compound; space group; system; functional; remark; formation enthalpy [eV]
Mg5Rh6Sn; C2/m; neutral carbon in an interstitial position (C_{i}), 36-atom cell, from the pure elements; GGA-PBEsol; -; 1.65
Hf2TiInC; P4/mmm; neutral carbon vacancy (V_{C}), 30-atom cell, from the pure elements; HSE; doubtful: it includes the strain energy of another functional's geometry; 2.24
PbPdO2; Imma; neutral palladium vacancy (V_{Pd}), 32-atom cell, from the pure elements; HSE; doubtful: it includes the strain energy of another functional's geometry; 2.84
In3GaSe2S2; Pm; neutral antisite gallium on the indium sublattice (Ga_{In}) (next to 1 In, 1 S and 2 Se), 32-atom cell, from the pure elements; r2SCAN+D3(BJ); -; -0.08
Hf2Rh; Fd-3m; neutral antisite hafnium on the rhodium sublattice (Hf_{Rh}), 24-atom cell, Rh-rich; r2SCAN+SOC; doubtful: it includes the strain energy of another functional's geometry; 3.08
Ta3Pd2; I4/mmm; neutral tantalum vacancy (V_{Ta}) (next to 5 Pd and 9 Ta), 25-atom cell, Pd-rich; r²SCAN; -; 2.58
YCuSi; Pmmm; neutral copper vacancy (V_{Cu}), 24-atom cell, from the pure elements; r²SCAN; doubtful: it includes the strain energy of another functional's geometry; 1.39
Au4In7Bi; P-43m; neutral indium vacancy (V_{In}) (site 2 of 3), 24-atom cell, from the pure elements; GGA-PBEsol; -; 1.11
ZnInGaSe3Te; P1; neutral indium interstitial (In_{i}), 35-atom cell, from the pure elements; GGA-PBEsol; -; 2.02
Pb2Bi2S3Po2; P-3m1; neutral hydrogen in an interstitial position (H_{i}), 36-atom cell, from the pure elements; vdW-DF-C09; doubtful: it includes the strain energy of another functional's geometry; 1.77
Ca2RhN2; I4/mmm; neutral hydrogen in an interstitial position (H_{i}), 25-atom cell, from the pure elements; r2SCAN+SOC; -; -0.31
Hf3Zr4N7; C2/m; neutral Hf vacancy (site 2 of 2), 42-atom cell, from the pure elements; HSE; doubtful: it includes the strain energy of another functional's geometry; 2.63
In3Ga5Se8; P3m1; neutral selenium vacancy (V_{Se}) (site 8 of 8), 64-atom cell, from the pure elements; HSE06+D3(BJ); doubtful: it includes the strain energy of another functional's geometry; 2.52
Nb2WS5Se; Cm; neutral niobium vacancy (V_{Nb}), 36-atom cell, from the pure elements; MACE-MPA-0 (machine-learned potential); doubtful: it includes the strain energy of another functional's geometry; 5.10
ZrPd6Bi; P4/mmm; neutral antisite zirconium on the palladium sublattice (Zr_{Pd}) (next to 8 Pd and 4 Zr), 32-atom cell, from the pure elements; r²SCAN; -; 1.12
HfTa7C8; P2/m; neutral tantalum vacancy (V_{Ta}) (site 2 of 5), 32-atom cell, from the pure elements; GGA-PBEsol; -; 4.67
V2MoCr; Fm-3m; neutral antisite vanadium on the chromium sublattice, 32-atom cell, from the pure elements; HSE; doubtful: it includes the strain energy of another functional's geometry; -1.08
Sr2YS3; P-3m1; neutral xenon in an interstitial position (Xe_{i}), 24-atom cell, from the pure elements; HSE; doubtful: it includes the strain energy of another functional's geometry; 7.81
Cd6SSe3Te2; Cm; neutral fluorine in an interstitial position (F_{i}), 24-atom cell, from the pure elements; GGA-PBEsol; -; -1.77
Al5P3Sb2; Imm2; neutral phosphorus vacancy (V_{P}) (site 1 of 2), 50-atom cell, from the pure elements; HSE; doubtful: it includes the strain energy of another functional's geometry; 4.21
Zr4NiSi4; C2/m; neutral zirconium vacancy (V_{Zr}) (next to 3 Ni, 6 Si and 5 Zr), 27-atom cell, from the pure elements; MACE-MPA-0 (machine-learned potential); -; 3.71
Hf3TaRu2; P4/mmm; neutral tantalum vacancy (V_{Ta}), 24-atom cell, from the pure elements; r²SCAN; doubtful: it includes the strain energy of another functional's geometry; 2.07
Ga5AlAs2Sb4; Pmm2; neutral gallium vacancy (V_{Ga}) (site 3 of 5), 24-atom cell, from the pure elements; GGA-PBEsol; -; 2.27
In2Ga2P3As; P1; neutral antisite gallium on the indium sublattice (Ga_{In}) (site 1 of 4), 32-atom cell, from the pure elements; HSE; doubtful: it includes the strain energy of another functional's geometry; -0.33